When Al3GaP4S12Se4 (P1, no. 1) is calculated with HSE, the calculated band gap E_g is 3.10 eV.

When Cs2Sr2AsSb (P4mm, no. 99) is calculated with r²SCAN, the θ_D^el is 132.6 K.

When ThCr2Si2-type NpCo2Si2 is calculated with LDA (remark: not the ground state), the net spin moment is 0.72 μ_B/atom.

When CrAu4 (I4/m, no. 87) (uud state) is calculated with HSE, the calculated band gap E_g is 0.00 eV.